Computed values

vdW-DF3-opt1 gives cubic NaLi3HfS4 (P-43m, #215) a bulk modulus B of 24 GPa. MACE-MPA-0 (machine-learned potential) predicts that monoclinic KCd2InTeSe3 (Cm, #8) has a bulk modulus B of 24 GPa.